Calculated properties

Formula & Space group & System & Functional & on-site force constant along the stiffest axis (all other atoms fixed) [eV/Å²] & Middle eigenvalue of the on-site force-constant matrix with all other atoms held fixed [eV/Å²] & Smallest eigenvalue of the on-site force-constant matrix with all other atoms held fixed [eV/Å²] \\
\hline
4H-silicon carbide & P6$_3$mc & F$_\text{C}$-Mg$_\text{Si}$, 4H polytype, charge -1, Cs symmetry, atom: the defect's F, with 1 Si and 1 Mg as neighbours & r²SCAN & 30.3 & 6.22 & 3.56 \\
wurtzite GaN & P63mc & Be on Ga's site next to Be on Ga's site, charge -1, Cs symmetry, atom: the defect's Be with the longer distance to its nearest N, with 4 N as neighbours & r²SCAN & 11.3 & 10.3 & 8.13 \\
monoclinic zirconium dioxide & P2$_1$/c & N$_\text{O}$-Sc$_\text{Zr}$, charge +1, at a 3-fold site of O, C1 symmetry, atom: the defect's N, with 1 O, 1 Sc and 1 Zr as neighbours & r²SCAN & 29.7 & 14.8 & 5.06 \\
zinc oxide & - & Al$_\text{Zn}$-Mg$_\text{Zn}$, charge +1, Cs symmetry, atom: the defect's Mg, with 4 O as neighbours & r²SCAN & 14.6 & 13.7 & 12.1 \\
hafnon (hafnium silicate) & - & F$_\text{O}$-Ti$_\text{Hf}$, charge 0, Cs symmetry, atom: the defect's F, with 1 Si and 1 Hf as neighbours & r²SCAN & 28.1 & 6.27 & 3.25 \\
magnesium oxide & - & F$_\text{O}$-H$_\text{i}$, charge 0, C3v symmetry, atom: the defect's F, with 1 H and 3 Mg as neighbours & r²SCAN & 13.2 & 13.1 & 13.0 \\
HfZrO4 & Pc & Mg on Hf's site next to Si on Hf's site, polar orthorhombic phase, Hf and Zr in alternate (001) planes, charge -2, C1 symmetry, atom: the defect's Si, with 4 O, 1 Zr and 1 Mg as neighbours & r²SCAN & 54.5 & 41.0 & 29.4 \\
indium phosphide & - & Be$_\text{In}$-Se$_\text{P}$, charge 0, C3v symmetry, atom: the defect's Be, with 3 P and 1 Se as neighbours & r²SCAN & 6.73 & 6.73 & 2.90 \\
germanium & - & B$_\text{Ge}$-N$_\text{Ge}$, at the measured lattice, charge 0, C3v symmetry, atom: the defect's B, with 3 Ge as neighbours & r²SCAN & 14.3 & 14.3 & 4.63 \\
aluminum nitride & - & Si$_\text{Al}$-Zr$_\text{Al}$, charge +1, C1 symmetry, atom: the defect's Si, with 4 N as neighbours & r²SCAN & 35.1 & 31.6 & 29.1 \\